{"formula": "aqueous reaction C2H12O4Si4 (SMILES C[Si]1(C)O[SiH2]O[SiH2]O[SiH2]O1) + HF → SiF(CH3)2(OSiH2OSiH2OSiH2OH)", "case": "in pure water, 1 M undissociated molecules, continuum solvation only", "xc": "DLPNO-CCSD(T)/CBS//B3LYP-D4 plus ωB97M-V/SMD solvation", "remark": "checked against only a few measurements; the continuum hydrates HF too weakly", "Gibbs energy of reaction at 25 °C [kJ/mol]": -3.7}
{"formula": "solution-phase reaction HF + Si(OH)(GeH3)3 → SiF(GeH3)3 + H2O (solvent: water)", "case": "in pure water, 1 M undissociated molecules, continuum solvation only", "xc": "ωB97M-V/C-PCM//B3LYP-D4", "remark": "checked against only a few measurements", "Gibbs energy of reaction at 25 °C [kJ/mol]": -26.6}
{"formula": "solution-phase reaction HF + Si(OH)3(SbH2) → SiF(OH)3 + SbH3 (solvent: water)", "case": "in pure water, 1 M undissociated molecules, continuum solvation only", "xc": "r²SCAN-D4/SMD//B3LYP-D4", "remark": "checked against only a few measurements; the continuum hydrates HF too weakly", "Gibbs energy of reaction at 25 °C [kJ/mol]": -130.7}
{"formula": "aqueous reaction H15FSi10 (SMILES F[Si]12[SiH2][SiH]3[SiH2][SiH]([SiH2][SiH]([SiH2]3)[SiH2]1)[SiH2]2) + S(O)2(OH)(OOH) → H15FOSi10 (SMILES F[Si]12O[SiH2][SiH]3[SiH2][SiH]([SiH2][SiH]([SiH2]3)[SiH2]1)[SiH2]2) + H2SO4", "case": "in pure water, 1 M undissociated molecules, continuum solvation only", "xc": "ωB97M-V/SMD//B3LYP-D4", "remark": "checked against only a few measurements", "Gibbs energy of reaction at 25 °C [kJ/mol]": -521.7, "electronic energy of reaction [kJ/mol]": -525.7}
{"formula": "the aqueous reaction HOCl + Ge(OH)(GeH3)3 → HCl + Ge(OH)(GeH3)2(OGeH3)", "case": "undissociated molecules at 1 mol/L in pure water, no explicit solvent", "xc": "DLPNO-CCSD(T)/CBS//B3LYP-D4 plus ωB97M-V/SMD solvation", "remark": "checked against only a few measurements", "Gibbs energy of reaction at 25 °C [kJ/mol]": -278.3}
{"formula": "solution-phase reaction H2O2 + HfF3(NH2) → NH3 + HfF3(OOH) (solvent: water)", "case": "in pure water, 1 M undissociated molecules, continuum solvation only", "xc": "r²SCAN-D4/SMD//B3LYP-D4", "remark": "checked against only a few measurements", "Gibbs energy of reaction at 25 °C [kJ/mol]": -78.3}
{"formula": "reaction H2O2 + Si(OH)3(OGe(OH)3) → Si(OH)3(OOH) + Ge(OH)4 in aqueous solution", "case": "in pure water, 1 M undissociated molecules, continuum solvation only", "xc": "ωB97M-V/SMD//B3LYP-D4", "remark": "checked against only a few measurements", "Gibbs energy of reaction at 25 °C [kJ/mol]": 19.2, "electronic energy of reaction [kJ/mol]": 30.0}
{"formula": "solution-phase reaction H2O2 + SiF2(OH)(NHSiH3) → SiH3(NH2) + SiF2(OH)(OOH) (solvent: water)", "case": "in pure water, 1 M undissociated molecules, continuum solvation only", "xc": "PBE0-D3(BJ)/SMD//B3LYP-D4", "remark": "checked against only a few measurements", "Gibbs energy of reaction at 25 °C [kJ/mol]": 6.2}
{"formula": "solution-phase reaction HF + SiH3(OH) → SiH2F(OH) + H2 (solvent: water)", "case": "in pure water, 1 M undissociated molecules, continuum solvation only", "xc": "DLPNO-CCSD(T)/CBS//B3LYP-D4 plus ωB97M-V/SMD solvation", "remark": "checked against only a few measurements; the continuum hydrates HF too weakly", "Gibbs energy of reaction at 25 °C [kJ/mol]": -117.4}
{"formula": "solution-phase reaction H2O2 + Al(OH)2(PH2)(H2O) → H2O + Al(OH)2(OPH2)(H2O) (solvent: water)", "case": "in pure water, 1 M undissociated molecules, continuum solvation only", "xc": "ωB97M-V/SMD//B3LYP-D4", "remark": "checked against only a few measurements", "Gibbs energy of reaction at 25 °C [kJ/mol]": -412.3, "electronic energy of reaction [kJ/mol]": -426.3}
{"formula": "H3PO4 + Ta(O)(OH)2(NHTa(O)(OH)2) → Ta(O)(OH)2(OP(O)(OH)2) + Ta(O)(OH)2(NH2) (aqueous phase)", "case": "in pure water, 1 M undissociated molecules, continuum solvation only", "xc": "PBE0-D3(BJ)/SMD//B3LYP-D4", "remark": "checked against only a few measurements", "Gibbs energy of reaction at 25 °C [kJ/mol]": -49.2}
{"formula": "solution-phase reaction H2O + GeF2(OH)(SiH3) → GeF2(OH)2 + SiH4 (solvent: water)", "case": "in pure water, 1 M undissociated molecules, continuum solvation only", "xc": "DLPNO-CCSD(T)/CBS//B3LYP-D4 plus ωB97M-V/SMD solvation", "remark": "checked against only a few measurements", "Gibbs energy of reaction at 25 °C [kJ/mol]": -7.0}
{"formula": "solution-phase reaction HF + GeF(OH)2(GeH3) → GeH4 + GeF2(OH)2 (solvent: water)", "case": "in pure water, 1 M undissociated molecules, continuum solvation only", "xc": "DLPNO-CCSD(T)/CBS//B3LYP-D4 plus ωB97M-V/SMD solvation", "remark": "checked against only a few measurements; the continuum hydrates HF too weakly", "Gibbs energy of reaction at 25 °C [kJ/mol]": -9.3}
{"formula": "solution-phase reaction H2O + Al(OH)2(PH2)(H2O) → PH3 + Al(OH)3(H2O) (solvent: water)", "case": "in pure water, 1 M undissociated molecules, continuum solvation only", "xc": "r²SCAN-D4/SMD//B3LYP-D4", "remark": "checked against only a few measurements", "Gibbs energy of reaction at 25 °C [kJ/mol]": -92.2}
{"formula": "solution-phase reaction S(O)2(OH)(OOH) + SiH2(OH)(SbH2) → H2SO4 + SiH2(OH)(OSbH2) (solvent: water)", "case": "in pure water, 1 M undissociated molecules, continuum solvation only", "xc": "DLPNO-CCSD(T)/CBS//B3LYP-D4 plus ωB97M-V/SMD solvation", "remark": "checked against only a few measurements", "Gibbs energy of reaction at 25 °C [kJ/mol]": -452.5}
{"formula": "solution-phase reaction HOCl + Ge(OH)3(GeH3) → HCl + Ge(OH)3(OGeH3) (solvent: water)", "case": "in pure water, 1 M undissociated molecules, continuum solvation only", "xc": "ωB97M-V/C-PCM//B3LYP-D4", "remark": "checked against only a few measurements", "Gibbs energy of reaction at 25 °C [kJ/mol]": -285.6}